| Compound | Symmetry | System | measured | Functional | Remark | Result |
|---|---|---|---|---|---|---|
| HfNCl | Pmmn | sheet, 2 layers | - | optB88-vdW | - | cleavage energy 0.30 J/m2 |
| YAlO3 | R-3c, No. 167 | (11-20) facet, 5.3 Å thick film | - | GGA-PBE | - | surface energy 1.11 J/m2 |
| W2MoS3Se3 | Cm, No. 8 | ultrathin sheet, 1 ML | - | MACE-MPA-0+D3(BJ) (machine-learned potential) | - | cleavage energy 0.51 J/m2 |
| ordered SnAs0.75P0.25 | Pm-3m, No. 221 | Al_Sn center (next to 6 As), on 1 of 16 sublattice sites | - | r²SCAN+D3(BJ)-ATM | - | substitution energy -0.30 eV |
| D023 ZrAl3 | I4/mmm, No. 139 | (100) facet, 8.0 Å thick film | - | GGA-PBEsol | - | mean distance to the nearest neighbour 2.811 Å; distance between the film's outermost nuclei 6.260 Å; shortest distance between two atoms 2.773 Å |
| ZnTiO3 | Pna2_1, No. 33 | (010) facet, 10.2 Å thick film | bulk ZnTiO3 (R-3): band gap 3.06 eV | r²SCAN | - | calculated band gap 3.01 eV |
| Fe2CoRh | Fm-3m, No. 225 | - | - | r²SCAN | - | magnetic moment 2.28 μB/atom |
| Au2Ag7Sn3 | Amm2, No. 38 | - | - | GGA-PBE | doubtful: it includes the strain energy of another functional's geometry | formation energy 0.07 eV/atom |
| BaCuF4 | Cmc2_1, No. 36 | (010) facet, 7.1 Å thick film | - | GGA-PBEsol | - | surface energy 0.29 J/m2 |
| ordered WS1.5Se0.5 | Cm, No. 8 | ultrathin sheet, 2 layers thick | - | HSE | - | calculated smallest direct gap 2.111 eV |
| zincblende Sn0.5Ge0.5 | - | - | - | GGA-PBE | doubtful | density of states within about 0.2 eV of the Fermi level 0.057 states/eV per atom |
| PtNi2 | P2_1/m, No. 11 | - | - | GGA-PBE | - | density of states within about 0.2 eV of the Fermi level 1.572 states/eV per atom; spin polarisation near the Fermi level -73.00 %; largest spin moment on one atom 0.803 μB |
| HgIn | R-3m, No. 166 | Sn_In center, +2.4% biaxial strain in the (0001) plane, 1/16 doping | - | GGA-PBEsol | - | lattice constant a 3.683 Å; lattice constant c 12.81 Å; mean distance from the doped site to its 6 nearest neighbours 3.022 Å; change in volume per atom -0.301 % |
| Ga3PAs2 | P3m1, No. 156 | Be_Ga center (next to 3 As and 1 P), on 1 of 12 sublattice sites | - | GGA-PBEsol | - | calculated widest gap near the Fermi level 0.914 eV; calculated gap between filled and empty levels 0.000 eV |
| 6H-GeC | P6_3mc, No. 186 | C_Ge[0] center (site 1 of 3), 36-atom supercell, C-rich conditions | - | rev-vdW-DF2 | doubtful: it includes the strain energy of another functional's geometry | formation energy 3.28 eV |
| ordered Cd0.5Zn0.5O | P3m1, No. 156 | (11-20) facet, 6.9 Å thick film | - | HSE06@PBE | - | calculated smallest direct gap 2.217 eV |
| HfZrSi2O8 | I-4m2, No. 119 | - | - | GGA-PBE | - | calculated widest gap near the Fermi level 4.832 eV; calculated gap between filled and empty levels 4.832 eV |
| PtGa | P213 | Si substituting for Ga, 1 in 16 | - | r²SCAN | doubtful: it includes the strain energy of another functional's geometry | substitution energy 0.16 eV |
| ordered AlP0.5As0.5 | R3m, No. 160 | - | - | PET-OMat-S (machine-learned potential) | - | shear modulus (Hill average) 42.65 GPa; Young's modulus (Hill average) 107.3 GPa; elastic constant C11 138.2 GPa; elastic constant C12 45.31 GPa; elastic constant C13 37.16 GPa; elastic constant C33 147.5 GPa |
| Ni3Al5 | P4/mmm, No. 123 | - | - | GGA-PBEsol | - | bulk modulus 142 GPa |
| TiMo4 | I4/m, No. 87 | (110) facet, 10.0 Å thick film | - | GGA-PBE | - | mean distance to the nearest neighbour 2.610 Å; distance between the film's outermost nuclei 8.658 Å; shortest distance between two atoms 2.473 Å |
| BaSi | Cmcm | (100) surface, 5.0 Å film | - | r²SCAN+D3(BJ) | - | density of states within about 0.2 eV of the Fermi level 1.106 states/eV per atom |
| B2Nb2S7O | Cm, No. 8 | - | - | GGA-PBEsol | - | volume 16.2 Å³/atom |
| HfZr2N3 | Immm, No. 71 | - | - | vdW-DF-cx | doubtful: it includes the strain energy of another functional's geometry | formation energy -2.20 eV/atom |
| TlGaAlP3 | Imm2, No. 44 | (010) facet, 8.0 Å thick film | - | r²SCAN+D3(BJ) | - | ionization potential 5.41 eV |
| PbBrI | R3m, No. 160 | ultrathin sheet, 2 layers thick | - | vdW-DF-cx | doubtful | ionization potential 6.47 eV |
| TiMo | Pm-3m | Mn substituting for Mo, 1 in 16 | - | GGA-PBEsol | - | substitution energy -0.18 eV |
| HfSi2N4 | Pm, No. 6 | - | - | PET-OMat-S (machine-learned potential) | - | volume 12.5 Å³/atom |
| HfNbCN | P3m1, No. 156 | (11-20) facet, 9.3 Å thick film | - | GGA-PBEsol | - | mean distance to the nearest neighbour 2.138 Å; distance between the film's outermost nuclei 7.765 Å; shortest distance between two atoms 2.030 Å |
| CuAu2 | C2/c, No. 15 | (001) facet, 11.4 Å thick film | - | DFT-LDA | - | work function 5.51 eV |
| AgBiCrMoO8 | I-4 | - | - | r²SCAN | doubtful | hole mass (harmonic mean over directions) 6.512 m_e |
| Fe2CoNi | Pmmm, No. 47 | (110) facet, 8.2 Å thick film | - | RPBE | - | magnetic moment 1.97 μB/atom |